DFT results

monoclinic C₁₂H₂₄CaCl₂N₆O₇ (space group C2); r²SCAN+rVV10; energy above hull (E_hull) 126 meV/atom; crystal binding energy relative to isolated atoms 4.50 eV atom⁻¹; crystal density 1.60 g/cm³